First-principles data

## gaseous Y(MeCp)3, name: tris(methylcyclopentadienyl)yttrium
ωB97M-V//ωB97X-D3(BJ) results
remark: not checked against measurements; more diffuse functions might bind the anion more
adiabatic electron affinity E$_{ea}$: 0.19 eV
negative-ion vertical detachment energy: 0.17 eV

## gaseous In(NMe3), name: (trimethylamine)indium
PBE0-D3(BJ)//ωB97X-D3(BJ) results
remark: not checked against measurements; more diffuse functions might bind the anion more; the ion is at best metastable; a dipole-bound anion wouldn't show in this basis
adiabatic electron affinity E$_{ea}$: 0.14 eV